DFT results

Calculations on RuOs2Al2Ge3 [P-4n2] (temperature: 300) with Boltzmann equation in r2SCAN yield an orientation-averaged phonon thermal conductivity at 300 K from r²SCAN Boltzmann transport calculations of 1.32 W/mK, a worst-direction phonon thermal conductivity kph at 300 K (Boltzmann transport, r2SCAN) of 0.86 W/mK, a κL,max/κL,min at 300 K (r2SCAN, BTE) of 1.81, a ⟨Γ/ω⟩ (phonon BTE, r2SCAN, 300 K) of 3.76 % and an off-diagonal fraction κOD/κL at 300 K (BTE, r2SCAN) of 31.50 %.

Calculations on PtBi₃ [Im3̄] with r2SCAN+rVV10 yield a cell volume per atom of 29.9 Å³ per atom.

With r2SCAN+rVV10, we obtain for the (0001) surface of SbAsSe3 [P3m1] a surface energy γ of 0.16 J m⁻².

Calculations on orthorhombic YF₃ with r2SCAN yield a G of 55 GPa and a Young's modulus E of 145 GPa.

With HSE06, we obtain for Cu₃TaTe₃S [R3m] a calculated direct gap Eg^dir of 2.41 eV.

Calculations on Tb₂MnO₄(PO₄) [I4̄m2] with HSE06 (remark: 4f levels left out) yield a calculated direct gap Eg^dir of 3.29 eV and a calculated Eg (with SOC) of 3.21 eV.

With r2SCAN, we obtain for Ti6CN5 [C2/m] a bulk elastic modulus of 288 GPa.

With r2SCAN, we obtain for Na₄LiAgAl₂F₁₂ [R3] a G of 25 GPa and a Young's modulus E of 65 GPa.

Calculations on Sc₃ZrH₄S₂ [P3m1] with PBEsol yield a net spin moment of 0.00 μB/atom.

Calculations on Ag₅Zn₄Al [R3̄m] with r2SCAN, from the Fermi surface yield a ⟨ħω_p⟩ of 8.82 eV.

Calculations on Be₅PtTe₆ [P4₂/mmc] with Boltzmann equation in r2SCAN yield an off-diagonal fraction κOD/κL at 300 K (BTE, r2SCAN) of 1.35 %, a ⟨Γ/ω⟩ (phonon BTE, r2SCAN, 300 K) of 0.27 % and an average κL (r2SCAN, 300 K) of 25.5 W/mK.

Calculations on the (113) Fe₈Co₃Au surface [P4/mmm] with r2SCAN yield a workfunction of 4.83 eV.

Calculations on rock-salt BaO (wavelength: 248, thickness: 2000, diameter: 80, bias: 5, gap: HSE06, bands: semilocal, permittivity: 34) with a photodiode's simulation (drift-diffusion from r2SCAN and HSE06, with an input set by hand) (remark: with an input set by hand) yield a photodetector bandwidth of 2.01 GHz, a photodiode quantum efficiency (QE) at 248 nm of 100 %, a bandwidth × quantum efficiency of 2.01 GHz and a saturation current density J_sat of 429.5 A/cm².

Calculations on CuNi₃O₄ [I4/mmm] with r2SCAN+U (remark: the magnetic order is undecided) yield a largest atomic magnetic moment of 1.66 Bohr magnetons, a magnetisation μ0M of 0.00 T and an absolute value of the spin polarization at EF of 0.00 %.

With r2SCAN, we obtain for Co3Ni4Si13As [R3] a cell volume per atom of 12.9 Å³ per atom.

Calculations on Ga2Al2C3 [R-3m] with G0W0 from r2SCAN yield a Nv*K* (electrons, G_0W_0) of 3.4, a smallest principal electron effective mass (G₀W₀) of 0.28 m_0, a G0W0 electron effective mass along the heaviest direction of 0.49 m_0, an assured Nv*K* for electrons from one-shot GW of 3.4 and an assured electron density-of-states effective mass (G0W0) of 0.73 m_0.

Calculations on Cd₃Sn [I4/mmm] with r2SCAN+rVV10 yield a D_calc of 8.31 g/cm3, an E_coh per atom of 1.78 eV per atom and a total DOS at the Fermi energy of 0.381 per eV per atom.

When Zn2TiO4 (P4122) is measured, the formation enthalpy is -1649.8 kJ/mol, or -2.4427 eV/atom (tetragonal, 298 K). Calculations on Zn2TiO4 [P4122] with B3LYP yield a formation energy of -2.37 eV per atom.

Calculations on LiGa₂Al₄SnAs₇ [R3m] with HSE06 yield a calculated band gap of 1.58 eV.

With r2SCAN, we obtain for the (031) Cs₂Ba₃O surface [Pmmn] a workfunction of 2.20 eV.

Calculations on Ir₃Ge₂Te [P2₁/c] with LDA yield a bulk elastic modulus of 191 GPa.

With r2SCAN, we obtain for V₅MoGe₂ [C2] a D_calc of 7.59 g/cm3, an energy above the lowest-energy combination of other phases of -4 meV atom⁻¹, an E_coh per atom of 4.96 eV per atom and a total DOS at the Fermi energy of 1.06 per eV per atom.

With Boltzmann equation in PET-MAD, on a structure that the potential relaxed and DFT didn't, we obtain for CdGa2SiP4 [I-42m] (temperature: 300) a relative coherence contribution to the lattice thermal conductivity at 300 K (BTE, machine-learned potential) of 0.37 %, a four-phonon scattering fraction for heat-carrying phonons at 300 K (BTE, MLIP) of 11.1 %, a phonon mean free path at 50% cumulative lattice thermal conductivity at 300 K (BTE, machine-learning potential) of 362.0 nm, a BTE-calculated a-axis lattice thermal conductivity κL at T = 300 K using a machine learning potential (MLP) of 19.83 W/mK, a MLIP-BTE κl ∥ b at 300 K of 19.83 W/mK and a c-axis lattice thermal conductivity at 300 K from the Boltzmann transport equation with a machine-learned potential of 17.13 W/mK.

With r2SCAN, at 300 K with vibrations, we obtain for Be2GeO4 [I-42d] a vibrationally corrected r²SCAN volume at 300 K of 8.77 Å³ per atom.